Calculated properties

W2Co3Si Laves phase (10-11) (no spin) was studied in DFT-PBEsol, where its γ_surf equals 3.35 J/m2.
LiAuSc6I12 (02-21) (R-3) was studied in r2SCAN+rVV10, where its γ_surf equals 0.32 J/m2.
NaCaSbO4 (110) (P4122) was studied in DFT-r2SCAN, where its γ_surf equals 0.90 J/m2.
Ta6CN2 (2-1-11) (P-31m) was studied in DFT-PBEsol, where its γ_surf equals 3.18 J/m2.